First-principles data

Formula, Symmetry, Functional, Remark, Result
NaAgPtBr6, "P312, no. 149", SevenNet-0 (machine-learned potential), -, frequency of the lowest Γ-point optical mode (negative values denote imaginary frequencies) 21.47 1/cm
ordered Sn0.5Ge0.25Si0.25, "P-4m2, no. 115", GFN1-xTB (tight binding), without LO-TO splitting, highest optical phonon frequency at Γ 339 1/cm
ZrSi2C3, "Imm2, no. 44", GW (G0W0@r2SCAN), -, calculated band gap 0.84 eV
Cu3AgCl4, "I-42m, no. 121", GGA-PBEsol, -, volume 20.0 Å³/atom